Simulation summary

According to r2SCAN+rVV10, the (11-23) surface of LiNbO3-type PbZnO3 (space group R3c) (remark: may be polar) has a surface energy per unit area of 1.44 J m⁻².

According to r²SCAN, the (10-10) surface of Ti3Rh2In3 (space group P-62m) has a surface energy per unit area of 1.49 J m⁻².